First-principles data

compound, space group, functional, bulk modulus [GPa]
CdZn4S3Te2, R3m, PET-MAD-S 1.6 (machine-learned potential), 58
MgZnSnO4, Imma, MACE-MPA-0 (machine-learned potential), 151
Fe2PtPd, Pmmm, SevenNet-l3i5 (machine-learned potential), 157
B2AsN, P-4m2, LDA, 214